1. Ti₃TaMg₂C₂ (space group P3m1): DFT (PBEsol) compression modulus 110 GPa
2. MnNbGaC (space group P-6m2): DFT (r2SCAN) compression modulus 147 GPa
3. HfAgSi2 (space group P4/nmm): SevenNet-l3i5 (machine-learned potential) compression modulus 122 GPa
4. CaRuCuSi₂ (space group I-4m2): DFT (PBEsol) compression modulus 119 GPa
5. Sr₂TeI₂ (space group R-3m): PBEsol+D3(BJ) compression modulus 22 GPa
6. C₅H₅Br₃GaN (space group P2₁/c): HSE06+D3(BJ) compression modulus 9 GPa
7. FeCo₂Rh (space group I-4m2): SevenNet-l3i5 (machine-learned potential) compression modulus 172 GPa
8. LiRuBi2O6 (space group R3): SevenNet-l3i5 (machine-learned potential) (remark: not the ground state) compression modulus 49 GPa